Simulation summary

## single titanium adatom on a bare GaN(10-10) surface, prior to any reaction with the substrate
rev-vdW-DF2 results
remark: the same calculation in r2SCAN+rVV10 missed its lab check
adatom binding energy E_b, free-atom reference (positive = bound): 4.86 eV